Computed values

(1 0 0)-oriented monoclinic InGaO3 surface, 19.4-Å-thick slab by HSE06@PBE -> ionisation energy 7.96 eV
SiO2, (0001)-oriented slab, slab thickness of about 7 Å by LAK -> ionisation energy 8.90 eV
(1 1 0)-oriented InSb-I surface, 4.7-Å-thick slab by LDA -> ionisation energy 5.03 eV; vs measured: ionisation energy = 4.77 eV (single crystal, (110) face, 300 K, p-type, 5e14 cm-3, photoelectric emission)
(1 1 0)-oriented tetragonal MgCdTe2 surface (No. 122), 11.4-Å-thick slab by PBEsol -> ionisation energy 5.56 eV
Sb2Se3, germanium-for-antimony substitution (6-fold site) in a sheet, x_Ge = 6.25% by PBEsol -> ionisation energy 5.16 eV
(10-10)-oriented 4H-SiC surface, 5.4 Å thick hydrogen-passivated film by BLYP -> ionisation energy 4.95 eV
(0 1 0)-oriented monoclinic SnGeO4 surface (No. 14), 7.4-Å-thick slab by PBEsol -> ionisation energy 7.46 eV
(1 0 0)-oriented tetragonal In3GaTe4 surface (No. 121), 4.1-Å-thick slab by PBE -> ionisation energy 4.94 eV
(1 0 0)-oriented tetragonal SnSiO4 surface (No. 82), 13.1-Å-thick slab by r²SCAN -> ionisation energy 8.32 eV
(1 0 0)-oriented tetragonal Pb4SnSe5 surface (No. 139), 8.6-Å-thick slab by HSE06 -> ionisation energy 4.74 eV
(0001)-oriented beta-Si3N4 surface, 5.8-Å-thick slab by PBE+D3(BJ) -> ionisation energy 6.30 eV
PbMgSe2 (R-3m), (11-20) surface, 4.1 Å film by PBEsol -> ionisation energy 5.29 eV
YCrO3 (Pnma), (100) surface, 8.4 Å film by r²SCAN (remark: not the ground state) -> ionisation energy 4.72 eV
chalcopyrite CuGaSe2 (I-42d), (110) surface, 10.0 Å film by r2SCAN+D3(BJ) -> ionisation energy 5.30 eV
(1 1 0)-oriented half-Heusler LiZnP surface, 18.3-Å-thick slab by PBE -> ionisation energy 4.12 eV
MgF2 (Pa-3), (001) surface, 4.9 Å film by PBE -> ionisation energy 8.25 eV
(1 1 0)-oriented chalcopyrite AgGaS2 surface, 6.0-Å-thick slab by PBE0@PBE -> ionisation energy 7.16 eV
(0 1 0)-oriented orthorhombic Si2N2O surface (No. 36), 11.0-Å-thick slab by HSE06 -> ionisation energy 7.52 eV
(11-20)-oriented rhombohedral CdHgSTe surface (No. 160), 6.6-Å-thick slab by PBE+D3 -> ionisation energy 5.36 eV
GeSiO4 (C2), (001) surface, 12.7 Å film by r²SCAN -> ionisation energy 8.36 eV
(1 0 0)-oriented orthorhombic Si3C2Ge surface (No. 44), 9.6-Å-thick slab by r²SCAN -> ionisation energy 5.50 eV
β-AlGaO3 (C2/m), (100) surface, 17.7 Å film by HSE06@PBE -> ionisation energy 8.20 eV
InGaAlAs3 (Imm2), (010) surface, 6.2 Å film by r²SCAN -> ionisation energy 5.24 eV
LaLuS3 (P21/m), (100) surface, 6.9 Å film by HSE06@PBE -> ionisation energy 6.05 eV
(0001)-oriented phenacite-type Ge3N4 surface, 7.7-Å-thick slab by r²SCAN -> ionisation energy 6.22 eV
(1 1 1)-oriented diamond cubic Si surface (No. 227), 12.5 Å thick hydrogen-passivated film by PBE0@PBE -> ionisation energy 5.44 eV
(1 0 0)-oriented tetragonal NaCuSe surface (No. 129), 6.0-Å-thick slab by PBEsol -> ionisation energy 3.52 eV
rock-salt LiCl (Fm-3m), (001) surface, 7.6 Å film by HSEsol -> ionisation energy 8.01 eV
orthorhombic SnO (No. 31), 2D sheet, thickness of 2 layers by HSE06@PBE -> ionisation energy 5.78 eV; vs measured: SnO (P4/nmm): ionisation energy = 4.65 eV (film, p-type, measured in air, photoelectron spectroscopy in air)
monoclinic Ga4Te2SeS (No. 8), 2D sheet, thickness of 2 layers by HSE06@PBE (remark: doubtful) -> ionisation energy 5.62 eV
Ga4TeSeS2, 2D sheet by r²SCAN (remark: doubtful) -> ionisation energy 5.81 eV
Ge5CP6, sheet by PBEsol (remark: doubtful) -> ionisation energy 5.68 eV